Computed values

formula	space group	case	theory	remark	result
Mo(cyclo[C(CHCH3)CHCHCHCHCH])* on Mo(110)	-	-	optB88-vdW//rev-vdW-DF2	the same calculation in rev-vdW-DF2 missed its lab check	formation energy relative to Mo(s), CH4(g) and H2(g) 6.28 eV
substitutional nitrogen impurity (N_O) in amorphous In-Ga-Zn-O of composition In:Ga:Zn = 3:2:1	-	on a fourfold O site with Ga (1.88, 1.89 Å) and In (2.25, 2.29 Å) neighbors in the pristine host, Fermi energy at the conduction band edge, with respect to ½N2 and ½O2	HISS	a learned potential made the glass; not checked against measurements, and a related check on crystals missed; a single hole may be bound too weakly; one site in one model	energy required to form the defect in charge state 0 5.04 eV
substitutional nitrogen impurity (N_O) in amorphous InGaZnO4 prepared by melt quenching at 3 K/ps	-	on the oxygen site formerly bound to zinc at 1.96 Å, gallium at 2.02 Å and indium at 2.19 and 2.26 Å, Fermi energy at the conduction band edge, with respect to ½N2 and ½O2	HSE06 (relaxed in HSE06)	a learned potential made the glass; not checked against measurements, and a related check on crystals missed; one site in one model	energy required to form the defect in charge state +1 5.60 eV; energy required to form the defect in charge state 0 4.84 eV; energy required to form the defect in charge state -1 3.66 eV
atomic N adsorbed on Rh(111)	-	-	rev-vdW-DF2	this method missed its lab check	E_form using NH3 gas and H2 gas as references 0.35 eV
SiH2Br adsorbed on Si-terminated C49-TiSi2(021) (axes a < c < b)	-	-	r2SCAN+rVV10//rev-vdW-DF2	the same calculation in rev-vdW-DF2 missed its lab check	energy of formation from SiH4(g), HBr(g) and H2(g) -1.87 eV
cyclo-C(CC)CHCHC(CH2)CHCH_ads at the Ru(0001) surface	-	-	optB88-vdW//rev-vdW-DF2	the same calculation in rev-vdW-DF2 missed its lab check	E_form using CH4 gas and H2 gas as references 8.21 eV
cubic Al3Sc	Pm-3m	neutral Al vacancy defect	optB86b-vdW on r2SCAN geometries	not checked against measurements	formation energy referenced to bulk Al 1.45 eV
CH3N(CH)CH2CH2N(CH3)CH3* on Al/Co-terminated CoAl(110)	-	-	optB88-vdW//rev-vdW-DF2	the same calculation in rev-vdW-DF2 missed its lab check; some starts fell apart, so it may be short-lived	energy of formation from CH4(g), NH3(g) and H2(g) 4.97 eV
cyclo[CH2CH2CHCHCH2CHCHCH]* on Al-terminated θ-CuAl2(001)	-	-	RPBE//rev-vdW-DF2	the same calculation in rev-vdW-DF2 missed its lab check	E_form using CH4 gas and H2 gas as references 9.55 eV
SiH3SiH2 on Si-terminated TaSi2(10-12)	-	-	RPBE//rev-vdW-DF2	the same calculation in rev-vdW-DF2 missed its lab check	E_form using SiH4 gas and H2 gas as references -0.46 eV
MoN(PF3)2 adsorbed on Mo/N-terminated β-Mo2N(001)	-	-	RPBE//rev-vdW-DF2	the same calculation in rev-vdW-DF2 missed its lab check	E_f [Mo(s)/HF(g)/PH3(g)/NH3(g)/H2(g) references] -1.79 eV
interstitial O in amorphous In-Ga oxide (In:Ga = 1:1)	-	at a site where it rests at charge 0 as a peroxide ion, with O bonded to Ga at 1.92 Å, Ga at 2.08 Å, In at 2.56 Å, and O bonded to Ga at 2.07 Å, In at 2.12 Å, Fermi level at the conduction band minimum, against ½O2	HSE06	a learned potential made the glass; not checked against measurements, and a related check on crystals missed; a single hole may be bound too weakly; one site in one model	energy required to form the defect in charge state -1 0.65 eV
an interstitial N2 molecule in amorphous In-Ga-Zn oxide (In:Ga:Zn = 2:1:3)	-	at a site beside a void where it rests at charge 0 as an N2 molecule, with N bonded to Zn at 2.24 Å, Zn at 2.46 Å, and N bonded to no metal, Fermi level at the conduction band minimum, against N2 gas	HSE06	a learned potential made the glass; not checked against measurements; without dispersion; one site in one model	energy required to form the defect in charge state 0 1.97 eV
Al(N(CH3)2) adsorbed on Al-terminated Al3Ti(110)	-	-	r2SCAN+rVV10//rev-vdW-DF2	the same calculation in rev-vdW-DF2 missed its lab check	energy of formation from Al(s), CH4(g), NH3(g) and H2(g) 1.19 eV
CCHCHO adsorbed on Co(0001)	-	-	rev-vdW-DF2	this method missed its lab check	energy of formation from CH4(g), H2O(g) and H2(g) 3.54 eV
CH3NCH2CHN(CH3)CH3* on Ni/Si-terminated NiSi(111)	-	-	optB88-vdW//rev-vdW-DF2	the same calculation in rev-vdW-DF2 missed its lab check	energy of formation from CH4(g), NH3(g) and H2(g) 3.08 eV